Calculated properties

Within TASK, the (100) surface of SrCl$_{4}$ (P$\bar{1}$) (15.3 Å thin film) is found to have an E$_{vac}$ − E$_{CBM}$ of 4.68 eV.
Within HISS, the (110) surface of Ti4Al5 (I4/mmm) (6.1 Å film) is found to have a calculated band-gap energy of 0.00 eV.
Sn$_{2}$SiGeO$_{8}$ (C2) was studied in GGA-PBEsol, where its Hill shear modulus equals 12.63 GPa, its VRH-averaged elastic modulus E equals 24.95 GPa, its largest normal-mode wavenumber at the simulation cell's Brillouin-zone center equals 990.2 cm-1, its Poisson's ratio (Voigt–Reuss–Hill average) equals -0.012, its polycrystalline longitudinal sound velocity equals 2.473 km/s and its polycrystalline transverse sound velocity equals 1.759 km/s.
Zr3MoW (Cmcm) was studied in HSE06 hybrid DFT (remark: doubtful: it includes the strain energy of another functional's geometry), where its formation enthalpy equals 0.20 eV per atom.
Na$_{2}$LaBiTe$_{4}$ (P2/m) was studied in DD-r2SCANH, where its calculated maximum bandgap in the neighbourhood of the Fermi energy equals 2.082 eV and its calculated ε(lowest unoccupied) − ε(highest occupied) equals 2.082 eV.
The point defect Nb$_{Bi}$ in Ba$_{2}$BiTaO$_{6}$ (R$\bar{3}$) (sublattice concentration 1/4) was studied in r2SCAN meta-GGA, where its M$_{tot}$ per cell equals 2 μ_B.
LiN$_{3}$ (R$\bar{3}$m) was studied in r2SCAN meta-GGA, where its a-axis lattice constant equals 3.234 Å, its cell length c equals 14.30 Å, its D$_{calc}$ equals 1.883 g cm⁻³, its average distance from each atom to its closest neighbor equals 1.439 Å and its shortest nearest-neighbor distance equals 1.178 Å. Measurements on LiN3 (C2/m) find a density of 1.83 g/cm³ (298 K).
A (110)-oriented film of CaScZnGa (thickness: approx. 7 Å) was studied in MS-PBEl, where its calculated band-gap energy equals 0.00 eV.
Within SCAN+rVV10, a neutral Ti vacancy (site 2 of 6) in Ti6PtNiSi8 (Pm) (32-atom cell) is found to have an average DOS within approximately ±0.4 eV of the Fermi level of 0.545 states/eV per atom.
Within DFT-LDA, the (001) surface of PtPd8Sn2 (Immm) (17.8 Å film) is found to have an average DOS within approximately ±0.2 eV of the Fermi level of 0.615 states/eV per atom.
The point defect Ni$_{Cr}$ in CrRh$_{3}$ (Pm$\bar{3}$m) (sublattice concentration 1/8) was studied in r2SCAN meta-GGA (remark: doubtful), where its average DOS within approximately ±0.4 eV of the Fermi level equals 0.982 states/eV per atom, its spin polarization P close to the Fermi level equals 22.24 %, its M$_{tot}$ per cell equals 10.01 μ_B and its maximum local spin moment equals 2.863 μ_B.
Within DFT-LDA, CrB-type ScSi is found to have an average DOS within approximately ±0.2 eV of the Fermi level of 0.540 states/eV per atom and a mean Fermi velocity ⟨v$_{F}$⟩ of 4.148 10⁵ m/s.
The point defect Va$_{Sr}^{0}$ (4-fold site) in Sr$_{5}$Pb$_{3}$F (Fmmm) (36 atoms per supercell) was studied in HSE06 hybrid DFT, where its average DOS within approximately ±0.4 eV of the Fermi level equals 0.477 states/eV per atom.
Within PBEsol+DMFT, Z phase (NbCrN) is found to have a largest screened d-shell local moment in the paramagnetic phase of 0.102 μ_B, a max. d-shell μ$_{inst}$ of 1.915 μ_B and a quasi-particle mass in units of the bare band mass of 1.223.
Na4In4As3P (P1) was studied in SevenNet-l3i5 (machine-learned potential), where its atomic volume equals 27.7 Å^3/atom.
Within r2SCAN meta-GGA, a (1 0 0) slab of tetragonal MoFeSr2O6 (I4/m, #87) (8.3-Å-thick slab) (remark: doubtful) is found to have an average DOS within approximately ±0.2 eV of the Fermi level of 0.133 states/eV per atom, a spin polarization P close to the Fermi level of -100 % and a maximum local spin moment of 3.640 μ_B.